First-principles data

According to r2SCAN on HSE06 geometries, a defect pair of substitutional Fe on the Ga site and substitutional Li on the Ga site in wurtzite GaN (charge +1, spin 3, about Cs symmetry, nucleus: Ga with 4 N at 1.93 to 1.96 Å, 3.2 Å from the atom with the most spin, mean of 2 alike, the higher in isotropic coupling's size of 2 such) (remark: may be spin-contaminated) has a nuclear quadrupole coupling constant (NQCC) of gallium-69 of 9.87 MHz and an atomic spin population (Voronoi partitioning) of 0.019 electrons.